LDA predicts that the (010) ScCu₂AlO₄ surface [C2/m, No. 12] (6.1 Å thick) has a theoretical lowest direct bandgap of 1.970 eV. GLLB-SC gives a 2D form of ordered W₀.₅Mo₀.₅Se₁.₅Te₀.₅ [Pmc2₁, No. 26] (2 layers thick) a theoretical lowest direct bandgap of 1.507 eV. HSE06 gives the (101̄0) LiSbTe₂ surface [P3̄m1, No. 164] (14.8 Å thick) a theoretical lowest direct bandgap of 1.326 eV. PBEsol gives the (010) ordered LiTa₀.₅Nb₀.₅O₃ surface [Amm2, No. 38] (9.8 Å thick) a theoretical lowest direct bandgap of 3.083 eV. HSE06@PBE gives the (112̄0) Ba₂PCl surface [R3̄m, No. 166] (9.2 Å thick) a theoretical lowest direct bandgap of 1.866 eV. HSE06@PBE gives the (010) ordered ZnS₀.₂₅Se₀.₂₅Te₀.₅ surface [Cm, No. 8] (10.4 Å thick) a theoretical lowest direct bandgap of 2.589 eV. PBEsol predicts that the (11-20) surface of AgScS2 [R3m] (7.5 Å film) has a theoretical lowest direct bandgap of 1.747 eV. LDA gives GeSc₂Se₂Te₂ [Imm2, No. 44] a theoretical lowest direct bandgap of 0.183 eV. r2SCAN gives the (11-20) surface of PtSeTe [P3m1] (3.9 Å film) a theoretical lowest direct bandgap of 0.961 eV. HSE06 gives LiBiI₄ [Imma, No. 74] a theoretical lowest direct bandgap of 2.517 eV. HSE06 gives the (101̄0) Al₅GaN₆ surface [P31m, No. 157] (9.4 Å thick) a theoretical lowest direct bandgap of 4.097 eV. HSE06@PBE predicts that ordered InSe₀.₅S₀.₅ [R3m, No. 160] has a theoretical lowest direct bandgap of 1.011 eV. PBE gives the (010) ordered Sn₀.₅Si₀.₅O₂ surface [Cmmm, No. 65] (6.4 Å thick) a theoretical lowest direct bandgap of 1.637 eV. HSE06@PBE predicts that the (112̄0) Rb₄IrAuC₄ surface [P3̄m1, No. 164] (8.3 Å thick) (remark: doubtful: the k-mesh, or the interpolation on it, may be too coarse) has a theoretical lowest direct bandgap of 0.861 eV. optB86b-vdW predicts that a 2D form of indium monosulfide [P6₃/mmc, No. 194] (2 layers thick) has a theoretical lowest direct bandgap of 1.435 eV. Measurements on bulk InS (β, orthorhombic) find a smallest direct gap of 2.58 eV. PBE0@PBE predicts that the (0001) phenacite-type germanium nitride surface (6.2 Å thick) has a theoretical lowest direct bandgap of 2.845 eV. revPBE gives the (101̄0) wurtzite cadmium sulfide surface (14.6 Å thick) a theoretical lowest direct bandgap of 1.461 eV. As measured, bulk CdS (hexagonal, P63mc) has a band gap of 2.42 eV. r2SCAN predicts that the (001) KAgSiO₃ surface [C2/c, No. 15] (5.0 Å thick) has a theoretical lowest direct bandgap of 3.074 eV. LDA predicts that a 2D form of romarchite (tin monoxide) (2 layers thick) has a theoretical lowest direct bandgap of 2.015 eV. When bulk SnO (P4/nmm) is measured, the smallest direct gap is 2.27 eV. HSE06@PBE predicts that the (100) surface of InGa2P3 [I-4m2] (7.9 Å film) has a theoretical lowest direct bandgap of 2.276 eV. PBE+D4 predicts that the (110) SrCaSbI surface [P4/mmm, No. 123] (13.2 Å thick) has a theoretical lowest direct bandgap of 0.381 eV. HSE06 gives the (110) tin disulfide surface [Pa3̄, No. 205] (6.8 Å thick) a theoretical lowest direct bandgap of 1.176 eV. Experimentally, bulk SnS2 (CdI2 type, P-3m1) has a smallest direct gap of 2.88 eV (single crystal, forbidden direct transitions, optical absorption). HSE06@PBE predicts that a 2D form of aluminum oxychloride [Pmmn, No. 59] (2 layers thick) has a theoretical lowest direct bandgap of 7.468 eV. PBEsol predicts that the (100) lithium hafnate surface [C2/m, No. 12] (18.7 Å thick) has a theoretical lowest direct bandgap of 4.549 eV.